r2SCAN gives tetragonal MnRh2Sb a Poisson's ratio (Hill) of 0.319, a polycrystalline P-wave velocity of 5.222 km/s, a polycrystalline transverse sound velocity of 2.693 km/s and a Debye characteristic temperature from elastic data of 361.6 K.

PBEsol gives Li2MoS4 in Fd-3m a Poisson's ratio (Hill) of 0.298, a polycrystalline P-wave velocity of 4.492 km/s, a polycrystalline transverse sound velocity of 2.410 km/s, a Debye characteristic temperature from elastic data of 297.9 K and a hole conductivity effective mass (directional harmonic mean) of 0.538 m_0.

PBEsol predicts that Nb6FePd in Pm-3 has a Poisson's ratio (Hill) of 0.321, a polycrystalline P-wave velocity of 5.936 km/s, a polycrystalline transverse sound velocity of 3.048 km/s and a Debye characteristic temperature from elastic data of 400.7 K.

PBEsol gives Hf3VN in Pm-3m a Poisson's ratio (Hill) of 0.256, a polycrystalline P-wave velocity of 5.099 km/s, a polycrystalline transverse sound velocity of 2.919 km/s and a Debye characteristic temperature from elastic data of 379.4 K.

r2SCAN predicts that cesium tellurium bromide (Cs2TeBr6) in Fm-3m (in the unit cell of Cs2TeI6) has a Poisson's ratio (Hill) of 0.156, a polycrystalline P-wave velocity of 0.919 km/s, a polycrystalline transverse sound velocity of 0.587 km/s and a Debye characteristic temperature from elastic data of 53.28 K.

r2SCAN predicts that HfZn7 in Fm-3m has a Poisson's ratio (Hill) of 0.358, a polycrystalline P-wave velocity of 3.950 km/s, a polycrystalline transverse sound velocity of 1.856 km/s and a Debye characteristic temperature from elastic data of 248.5 K.

HSE06 gives Sc2Co3Al in P63/mmc a Poisson's ratio (Hill) of 0.322, a polycrystalline P-wave velocity of 6.124 km/s, a polycrystalline transverse sound velocity of 3.141 km/s and a Debye characteristic temperature from elastic data of 436.6 K.

r2SCAN+rVV10 predicts that C18H19Br2FeN6O3S2 in Cc has a Poisson's ratio (Hill) of 0.341.